{"formula": "wurtzite AlN", "sg": "P63mc", "case": "La on Al's site", "xc": "HSE", "dNN(La–N) at q = +1 [Å]": 2.22, "displacement of La from the lattice site in charge state +1 [Å]": 0.15}
{"formula": "alpha-silicon nitride", "sg": "P31c, trigonal", "case": "La-on-Si substitution (LaSi), Wyckoff position 6c, coordinated by 4 N at an average distance of 1.74 Å", "xc": "HSE", "remark": "this charge state isn't settled", "dNN(La–N) at q = -1 [Å]": 2.32, "displacement of La from the lattice site in charge state -1 [Å]": 2.21, "dNN(La–N) at q = -2 [Å]": 2.41, "displacement of La from the lattice site in charge state -2 [Å]": 2.25}
{"formula": "hexagonal boron nitride", "case": "La-on-B substitution (LaB)", "xc": "HSE", "remark": "this charge state isn't settled", "dNN(La–N) at q = +1 [Å]": 2.22, "displacement of La from the lattice site in charge state +1 [Å]": 1.24, "dNN(La–N) at q = 0 [Å]": 2.21, "displacement of La from the lattice site in charge state 0 [Å]": 1.09, "dNN(La–N) at q = -1 [Å]": 2.25, "displacement of La from the lattice site in charge state -1 [Å]": 1.16}